First-principles data

* diamond cubic Si (Fd-3m, #227), nearest-neighbor As(Si)–Te(Si) pair, lowest-energy structure taken separately for each charge: r2SCAN meta-GGA relaxation volume (charge +1, Fermi level at the valence band top) 15.7 Å³, relaxation volume (charge +1, Fermi level at the conduction band bottom) 12.8 Å³, slope of the formation energy with tensile biaxial strain in the (001) plane (charge +1, Fermi level at the valence band top) -120 meV/%, slope of the formation energy with tensile strain under uniaxial stress along [110] (charge +1, Fermi level at the valence band top, minimum over orientations) -83 meV/%, slope of the formation energy with tensile strain under uniaxial stress along [110] (charge +1, Fermi level at the valence band top, maximum over orientations) -29 meV/%
* CuAu-type InGaAs2, Pd(Ga) center, ordered alloy, lowest-energy configuration for each charge state: r2SCAN meta-GGA (remark: the spin is unsure; not checked against measurements) relaxation volume (charge 0) -2.2 Å³, slope of the formation energy with tensile biaxial strain in the (001) plane (charge 0) -79 meV/%, slope of the formation energy with tensile strain under uniaxial stress along [100] of the tetragonal cell (charge 0, minimum over orientations) -74 meV/%, slope of the formation energy with tensile strain under uniaxial stress along [100] of the tetragonal cell (charge 0, maximum over orientations) -4 meV/%
* wurtzite GaN, nearest-neighbor As(N)–Zn(Ga) pair, lowest-energy structure taken separately for each charge: DD-r²SCAN (remark: not checked against measurements) relaxation volume (charge 0) 16.9 Å³, slope of the formation energy with tensile biaxial strain in the (001) plane (charge 0) -291 meV/%, slope of the formation energy with tensile strain under uniaxial stress along [100] (charge 0, minimum over orientations) -140 meV/%, slope of the formation energy with tensile strain under uniaxial stress along [100] (charge 0, maximum over orientations) -77 meV/%
* cubic diamond (C), nearest-neighbor O(C)–V(C) pair, lowest-energy structure taken separately for each charge: r2SCAN meta-GGA (remark: the spin is unsure) relaxation volume (charge -1, Fermi level at the valence band top) 2.3 Å³, relaxation volume (charge -1, Fermi level at the conduction band bottom) 1.5 Å³, slope of the formation energy with tensile biaxial strain in the (001) plane (charge -1, Fermi level at the valence band top, minimum over orientations) -161 meV/%, slope of the formation energy with tensile biaxial strain in the (001) plane (charge -1, Fermi level at the valence band top, maximum over orientations) -26 meV/%, slope of the formation energy with tensile strain under uniaxial stress along [110] (charge -1, Fermi level at the valence band top, minimum over orientations) -130 meV/%, slope of the formation energy with tensile strain under uniaxial stress along [110] (charge -1, Fermi level at the valence band top, maximum over orientations) 69 meV/%
* wurtzite AlN (P63mc, #186), nearest-neighbor Ti(Al)–Zr(Al) pair, lowest-energy structure taken separately for each charge: r2SCAN meta-GGA (remark: not checked against measurements) relaxation volume (charge 0) 13.0 Å³, slope of the formation energy with tensile biaxial strain in the (001) plane (charge 0) -429 meV/%, slope of the formation energy with tensile strain under uniaxial stress along [100] (charge 0, minimum over orientations) -155 meV/%, slope of the formation energy with tensile strain under uniaxial stress along [100] (charge 0, maximum over orientations) -152 meV/%
* Si2N2O (Cmc21), F on O's site next to N on O's site, in its lowest form at each charge: HSE06 hybrid DFT (remark: not checked against measurements) relaxation volume (charge +1, Fermi level at the valence band top) 2.3 Å³, relaxation volume (charge +1, Fermi level at the conduction band bottom) 11.6 Å³
* zinc-blende InP (F-43m, #216), nearest-neighbor O(P)–Si(In) pair, lowest-energy structure taken separately for each charge: HSE06 hybrid DFT relaxation volume (charge +2, Fermi level at the valence band top) -11.1 Å³, relaxation volume (charge +2, Fermi level at the conduction band bottom) 17.3 Å³, slope of the formation energy with tensile biaxial strain in the (001) plane (charge +2, Fermi level at the valence band top, minimum over orientations) 11 meV/%, slope of the formation energy with tensile biaxial strain in the (001) plane (charge +2, Fermi level at the valence band top, maximum over orientations) 111 meV/%, slope of the formation energy with tensile strain under uniaxial stress along [110] (charge +2, Fermi level at the valence band top, minimum over orientations) -13 meV/%, slope of the formation energy with tensile strain under uniaxial stress along [110] (charge +2, Fermi level at the valence band top, maximum over orientations) 92 meV/%
* cubic Y2O3 (Ia-3), Ca on Y's site next to Zr on Y's site, in its lowest form at each charge: HSE06 hybrid DFT (remark: not checked against measurements) relaxation volume (charge +1, Fermi level at the valence band top) -3.8 Å³, relaxation volume (charge +1, Fermi level at the conduction band bottom) 0.8 Å³
* 4H-SiC, vanadium at the Si position next to a C interstitial, lowest-energy structure taken separately for each charge: HSE06 hybrid DFT (remark: the spin is unsure; not checked against measurements) relaxation volume (charge +1, Fermi level at the valence band top) 12.4 Å³, relaxation volume (charge +1, Fermi level at the conduction band bottom) 12.7 Å³, slope of the formation energy with tensile biaxial strain in the (001) plane (charge +1, Fermi level at the valence band top) -304 meV/%, slope of the formation energy with tensile strain under uniaxial stress along [100] (charge +1, Fermi level at the valence band top) -120 meV/%
* HfZrO4 (Pc), Mg on Hf's site next to Ta on Hf's site, an ordered alloy, in its lowest form at each charge: r2SCAN meta-GGA (remark: not checked against measurements) relaxation volume (charge 0) -2.3 Å³
* zinc-blende GaP, nearest-neighbor Cd(Ga)–O(P) pair, lowest-energy structure taken separately for each charge: r2SCAN meta-GGA (remark: not checked against measurements) relaxation volume (charge 0) -8.5 Å³, slope of the formation energy with tensile biaxial strain in the (001) plane (charge 0) 54 meV/%, slope of the formation energy with tensile strain under uniaxial stress along [110] (charge 0, minimum over orientations) 19 meV/%, slope of the formation energy with tensile strain under uniaxial stress along [110] (charge 0, maximum over orientations) 34 meV/%
* m-HfO2, nearest-neighbor C(O)–Nb(Hf) pair, lowest-energy structure taken separately for each charge: r2SCAN meta-GGA (remark: not checked against measurements) relaxation volume (charge -1, Fermi level at the valence band top) 3.4 Å³, relaxation volume (charge -1, Fermi level at the conduction band bottom) 2.5 Å³, slope of the formation energy with tensile biaxial strain in the (001) plane (charge -1, Fermi level at the valence band top) -31 meV/%, slope of the formation energy with tensile strain under uniaxial stress along [100] (charge -1, Fermi level at the valence band top) -54 meV/%
* zinc-blende ZnS, nearest-neighbor Ga(Zn)–V(Zn) pair, in the energetically most favorable arrangement on its migration route: HSE06 hybrid DFT (remark: not checked against measurements) relaxation volume (charge -1, Fermi level at the valence band top) -7.7 Å³, relaxation volume (charge -1, Fermi level at the conduction band bottom) -17.8 Å³
* ZrN (Fm-3m, #225), Br at a vacancy trap on the N sublattice, Br with 6 Zr and 12 N neighbors: r2SCAN meta-GGA (remark: rough, from a coarse k-mesh) relaxation volume 16.7 Å³
* beta-Si3N4 (P63/m, #176), nearest-neighbor C(N)–Ge(Si) pair, lowest-energy structure taken separately for each charge: HSE06 hybrid DFT (remark: not checked against measurements) relaxation volume (charge -1, Fermi level at the valence band top) 7.6 Å³, relaxation volume (charge -1, Fermi level at the conduction band bottom) 5.4 Å³, slope of the formation energy with tensile biaxial strain in the (001) plane (charge -1, Fermi level at the valence band top) -160 meV/%, slope of the formation energy with tensile strain under uniaxial stress along [100] (charge -1, Fermi level at the valence band top, minimum over orientations) -78 meV/%, slope of the formation energy with tensile strain under uniaxial stress along [100] (charge -1, Fermi level at the valence band top, maximum over orientations) 18 meV/%
* anatase TiO2, Ar(i) center, in the energetically most favorable arrangement on its migration route: DFT (PBEsol) (remark: a rival form or path lies close; not checked against measurements) relaxation volume (charge 0) 9.8 Å³
* rock-salt MgO, vanadium at the Mg position, lowest-energy structure taken separately for each charge: HSE06 hybrid DFT (remark: not checked against measurements) relaxation volume (charge +1, Fermi level at the valence band top) 0.3 Å³, relaxation volume (charge +1, Fermi level at the conduction band bottom) 10.6 Å³
* zircon-type HfSiO4, nearest-neighbor N(O)–H(i) pair, lowest-energy structure taken separately for each charge: HSE06 hybrid DFT (remark: not checked against measurements) relaxation volume (charge +2, Fermi level at the valence band top) 4.7 Å³, relaxation volume (charge +2, Fermi level at the conduction band bottom) 12.6 Å³, slope of the formation energy with tensile biaxial strain in the (001) plane (charge +2, Fermi level at the valence band top) -50 meV/%, slope of the formation energy with tensile strain under uniaxial stress along [100] (charge +2, Fermi level at the valence band top, minimum over orientations) -49 meV/%, slope of the formation energy with tensile strain under uniaxial stress along [100] (charge +2, Fermi level at the valence band top, maximum over orientations) 1 meV/%
* PtAl2 (Fm-3m, #225), Ar at a vacancy trap on the Pt sublattice, Ar adjacent to 8 Al: r2SCAN meta-GGA (remark: rough, from a coarse k-mesh) relaxation volume 28.6 Å³
* monoclinic ZrO2 (P21/c), Ca on Zr's site next to a vacancy of O, in its lowest form at each charge: r2SCAN meta-GGA (remark: not checked against measurements) relaxation volume (charge 0) 5.2 Å³, slope of the formation energy with tensile biaxial strain in the (001) plane (charge 0) -77 meV/%, slope of the formation energy with tensile strain under uniaxial stress along [100] (charge 0) -36 meV/%
* Al8Mo3 (C2/m, #12), nearest-neighbor O(i)–V(Mo) pair, Mo(2a) vacancy, monoclinic angle β = 101°: r2SCAN meta-GGA relaxation volume (220-site supercell) 1.1 Å³, distance from the defect atom to the nearest Al atom 1.86 Å, distance from the O defect atom to the center of the vacant site 1.53 Å
* MoN (Pnma, #62), Cl(i) center, lowest-energy site, Cl kicks out N and occupies its site, Cl coordinated by 6 Mo and 7 N, host N displaced off-lattice: r2SCAN meta-GGA (remark: rough, from a coarse k-mesh) relaxation volume 19.6 Å³
* Ni2Si (Pnma, #62), Ar at a vacancy trap on the Si sublattice, Ar with 10 Ni and 2 Si neighbors: r2SCAN meta-GGA (remark: rough, from a coarse k-mesh) relaxation volume 11.5 Å³
* β-Ga2O3 (C2/m, #12), nearest-neighbor Ca(Ga)–Ti(Ga) pair, lowest-energy structure taken separately for each charge: HSEsol (remark: not checked against measurements) relaxation volume (charge 0) 12.8 Å³, slope of the formation energy with tensile biaxial strain in the (001) plane (charge 0) -241 meV/%, slope of the formation energy with tensile strain under uniaxial stress along [100] (charge 0) -53 meV/%
* α-quartz SiO2 (P3221), Sn on Si's site next to interstitial H, in its lowest form at each charge: DD-r²SCAN (remark: depends on the cell's size; not checked against measurements) relaxation volume (charge -1, Fermi level at the valence band top) 47.5 Å³, relaxation volume (charge -1, Fermi level at the conduction band bottom) 26.8 Å³, slope of the formation energy with tensile biaxial strain in the (001) plane (charge -1, Fermi level at the valence band top) -185 meV/%, slope of the formation energy with tensile strain under uniaxial stress along [100] (charge -1, Fermi level at the valence band top, minimum over orientations) -110 meV/%, slope of the formation energy with tensile strain under uniaxial stress along [100] (charge -1, Fermi level at the valence band top, maximum over orientations) -26 meV/%
* rutile SnO2, nearest-neighbor Zn(Sn)–V(O) pair, lowest-energy structure taken separately for each charge: HSEsol (remark: not checked against measurements) relaxation volume (charge +1, Fermi level at the valence band top) 1.4 Å³, relaxation volume (charge +1, Fermi level at the conduction band bottom) 10.0 Å³
* NiSi (Pnma, #62), O at a vacancy trap on the Ni sublattice, O adjacent to 3 Si: r2SCAN meta-GGA (remark: rough, from a coarse k-mesh) relaxation volume 1.4 Å³
* alpha-Al2O3 (R-3c), Ga on Al's site next to N on O's site, in its lowest form at each charge: DD-r²SCAN (remark: the spin is unsure; not checked against measurements) relaxation volume (charge +1, Fermi level at the valence band top) 6.1 Å³, relaxation volume (charge +1, Fermi level at the conduction band bottom) 14.1 Å³, slope of the formation energy with tensile biaxial strain in the (001) plane (charge +1, Fermi level at the valence band top) -158 meV/%, slope of the formation energy with tensile strain under uniaxial stress along [100] (charge +1, Fermi level at the valence band top, minimum over orientations) -85 meV/%, slope of the formation energy with tensile strain under uniaxial stress along [100] (charge +1, Fermi level at the valence band top, maximum over orientations) -27 meV/%
* RhAl (Pm-3m), He trapped at a vacancy of Rh, He next to 8 Al and 6 Rh: r2SCAN meta-GGA (remark: rough, from a coarse k-mesh) relaxation volume -1.1 Å³
* bixbyite In2O3 (Ia-3, #206), nearest-neighbor C(O)–Ga(In) pair, lowest-energy structure taken separately for each charge: HSE06 hybrid DFT (remark: not checked against measurements) relaxation volume (charge +3, Fermi level at the valence band top) 15.9 Å³, relaxation volume (charge +3, Fermi level at the conduction band bottom) 33.7 Å³
* PtSi (Pnma, #62), O(i) center: DFT (PBEsol) (remark: the crystal distorts easily, so it may depend on the cell; may depend on the cell's size; another form has nearly the same energy) relaxation volume (192-site supercell) 13.0 Å³, distance from the defect atom to the nearest Si atom 1.65 Å, Bader charge of the O defect atom -1.60 e
* zinc-blende GaAs, nearest-neighbor Se(As)–V(Ga) pair, lowest-energy structure taken separately for each charge: DD-r²SCAN relaxation volume (charge -2, Fermi level at the valence band top) -12.1 Å³, relaxation volume (charge -2, Fermi level at the conduction band bottom) -48.6 Å³, slope of the formation energy with tensile biaxial strain in the (001) plane (charge -2, Fermi level at the valence band top) 65 meV/%, slope of the formation energy with tensile strain under uniaxial stress along [110] (charge -2, Fermi level at the valence band top, minimum over orientations) 30 meV/%, slope of the formation energy with tensile strain under uniaxial stress along [110] (charge -2, Fermi level at the valence band top, maximum over orientations) 33 meV/%